{"formula": "monoclinic Ca2Ir2In", "sg": "C2/c", "case": "neutral V(Ca) defect", "xc": "r2SCAN meta-GGA", "change of the net moment by a vacancy [μB]": 2.35}